DFT results

When AsNbO₄ [Pna2₁] is calculated with GGA-PBEsol (remark: doubtful), the direction-averaged hole mass m_h (harmonic mean) is 2.567 mₑ.
When InScN₂ [C2/m] is calculated with LDA (remark: doubtful), the direction-averaged hole mass m_h (harmonic mean) is 0.593 mₑ.